## K3MoF6 (potassium hexafluoromolybdate(III)) in Fm-3m, at 15 GPa
GGA-PBEsol results
volume: 14.6 Å³/atom